Task: estimate the DD-RSH-CAM result for a lanthanum-for-hafnium substitution in ordered Hf0.5Zr0.5O2 (space group No. 4) (ordered alloy).
Answer: dNN(La–O) at q = +1 2.30 Å, displacement of La from the lattice site in charge state +1 0.22 Å, dNN(La–O) at q = -1 2.22 Å and displacement of La from the lattice site in charge state -1 0.14 Å